First-principles data

When an O atom (bonded to 2 Ga and 1 Zn at 1.83 to 1.88 Å) in amorphous InGaZnO4 (defect-free, quenched sample 2) is calculated with HSE06 on r2SCAN geometries (remark: such values missed their lab check; a learned potential made the glass), the quadrupole coupling C_Q of ¹⁷O is 5.33 MHz.
We ran LDA on r2SCAN+rVV10 geometries on an unsupported 2-cation-layer HfO₂ (110) slab cleaved from the tetragonal P42/nmc phase (indexed on a 3.6 × 3.6 × 5.2 Å cell, with 2 × (O replaced by 2 F) on each face per 26 Å² cell) (remark: not checked against measurements) and found that its energy of the crystal that it was cut from relative to the bulk monoclinic (P21/c) phase is 114.6 meV per cation.
When the complex formed by a native oxygen interstitial and a native oxygen interstitial in quartz (silicon dioxide) [P3₂21] (charge 0, spin 1, about C1 symmetry, nucleus: O with 2 Si at 1.60 to 1.61 Å, 2.47 Å from the atom with the most spin) is calculated with hybrid DFT (HSE06), the principal ¹⁷O hyperfine value (smallest in size) is 1.64 MHz, the principal ¹⁷O hyperfine value (middle in size) is 2.30 MHz, the principal ¹⁷O hyperfine value (largest in size) is 3.10 MHz and the core-polarization part of the isotropic ¹⁷O hyperfine coupling is 0.01 MHz.
We ran rev-vdW-DF2 on the surface reaction CH₃C(CH)CH₂* + O* ⟶ CH₃C(CH)CH* + OH* on the Mo(321) slab (remark: not checked against measurements) and found that its reaction energy (each species adsorbed separately) is 0.07 eV.
We ran r2SCAN+rVV10//rev-vdW-DF2 on Ru(10-11) with adsorbed cyclo-C(CHC)CH(O)CHCHCHCH (remark: the same calculation in rev-vdW-DF2 missed its lab check) and found that its formation energy (against CH4(g), H2O(g) and H2(g)) is 6.99 eV.
We ran DFT (r2SCAN) on a magnesium substitutional on zinc in zinc(II) oxide (charge 0) (remark: such values missed their lab check, which had only other elements) and found that its initial-state Zn 2p binding-energy shift from the perfect crystal (mean over 11 atoms 3.2 Å from the defect's centre) is 0.01 eV.
We ran r2SCAN+rVV10 on the band of the rock of NH2 bonded to Si (mixed with the Si-N stretch of NH2 bonded to Si; the lower in wavenumber of 2 such; 3 modes per cell) at the reacting site after the step N-H* + MoO2Cl2 → N-MoO2Cl* + HCl on fully passivated Si(100)-2×1 with one NH₂ on each dimer atom along one side of the row and one H on each along the other (1.2 nm² cell) (remark: the product may have lower forms) and found that its harmonic wavenumber (intensity-weighted mean) is 830 cm-1 and its harmonic wavenumber with D in place of H is 665 cm-1.
We ran LAK on r2SCAN geometries on an O atom (bonded to 1 In and 3 Zn; 3.97 Å from the defect) at an O vacancy (charge 0; the missing O was bonded to 1 In, 1 Ga and 1 Zn; nearest metals Ga at 1.4 Å, In at 1.8 Å, Zn at 2.5 Å, In at 3.5 Å and In at 3.5 Å) in amorphous In-Ga-Zn oxide (In:Ga:Zn = 1:1:4) (remark: such values missed their lab check; a learned potential made the glass) and found that its quadrupole coupling C_Q of ¹⁷O is -2.48 MHz.
We ran CCSD(T)//PBE0-D3(BJ) on the gas-phase reaction PH2(tBu) → PH2 + tBu and found that its bond dissociation enthalpy at 298 K is 276.6 kJ/mol.
We ran hybrid DFT (HSE06) on a V_Si defect near SiO₂-covered Si(001) (model 3) (0.6 Å into the Si from interface 2, at a site bonded to 2 O + 2 Si) (remark: one site in one model) and found that its net spin moment (charge state -2) is 0.00 μB and its shortest distance across the vacancy, O-Si (charge state -2) is 1.64 Å.
When TiCl₄ adsorbed on 4H-SiC(0001) with monolayer OH termination of the top Si atoms (coverage 1.02 per nm², intact) is calculated with HSE06-D3//r2SCAN+rVV10 (remark: not checked against measurements; an idealized termination), the adsorption energy (negative if bound) is -0.50 eV.